First-principles data

[RPBE] monoclinic Y2PdGa (space group #11), (10-1)-oriented surface: RPBE adsorption energy of O = -2.14 eV
[r²SCAN+D4] orthorhombic Ra4HgSb (space group #65): ρ_calc = 6.65 g/cc
[HSE] trigonal GaAlS3 (space group #159): theoretical energy gap = 3.22 eV
[r²SCAN] trigonal Ti4Cu15O (space group #147): formation enthalpy = -0.24 eV/atom
[r²SCAN] HfNb2O7 (space group Pa-3): formation enthalpy = -3.08 eV/atom
[r²SCAN] tetragonal V10Re3Fe3Sb2 (space group #139): bulk elastic modulus = 143 GPa
[r²SCAN] rhombohedral LiBeVO4 (space group #146), (10-11)-oriented surface: surface energy = 0.75 J/m²
[r²SCAN+rVV10] Rb2NaVSe4 (space group Fddd): V/N = 32.8 A^3/atom
[HSE] cubic Ba2GaTaO6 (space group #225): theoretical minimum vertical gap between the valence and conduction bands = 5.52 eV, theoretical band gap with SOC = 5.43 eV
[the study of a defect (r²SCAN+rVV10, against HSE06's band edges)] PbTiI6 (space group P-1), interstitial H: ΔE_form(H_i, q = +1) at the VBM = 0.24 eV, ΔH_f of the defect at E_F = E_VBM + E_g/2 in its most favorable growth limit = 1.09 eV
[HSE] orthorhombic TaMoO4 (space group #60): net magnetization = 0.00 μ_B/atom
[r²SCAN] NaCuZnSiS4 (space group I-4), (112) surface: surface energy = 0.51 J/m²
[r²SCAN+rVV10] monoclinic In5Bi2 (space group #12), hydrogen in an interstitial position (H_{i}): E_b of one added H atom = -0.52 eV, relaxation volume of one H interstitial = 17.8 Å³, change in the cell's net magnetic moment due to a single hydrogen interstitial = 0.00 Bohr magnetons
[r²SCAN] tetragonal Zr4TiGe3 (space group #140), (110)-oriented surface: surface energy = 1.88 J/m²
[r²SCANh] TiZn16Sn8Si7P32 (space group P-4): theoretical energy gap = 1.69 eV
[r²SCAN+rVV10] rhombohedral HoZnPO (space group #166): bulk elastic modulus = 116 GPa